Ag₂SbSn (Fm-3m, No. 225)
functional: r2SCAN
remark: without LO-TO splitting
highest phonon wavenumber at q = 0 (without LO–TO splitting): 69 cm-1

BLaPtRh₂ (P4/mmm, No. 123)
functional: PBEsol
remark: without LO-TO splitting
highest phonon wavenumber at q = 0 (without LO–TO splitting): 551 cm-1

ordered Cd₀.₇₅Zn₀.₂₅Te (Amm2, No. 38), +3% [100] uniaxial strain, lateral dimensions fixed
functional: PET-OMat-S+D3(BJ) (machine-learned potential)
remark: without LO-TO splitting
highest phonon wavenumber at q = 0 (without LO–TO splitting): 160 cm-1

AsO₆SbSc₂ (R3m, No. 160), (10-10) biaxial strain, ε = +0.8%
functional: PET-OMat-S+D3(BJ) (machine-learned potential)
remark: without LO-TO splitting
highest phonon wavenumber at q = 0 (without LO–TO splitting): 736 cm-1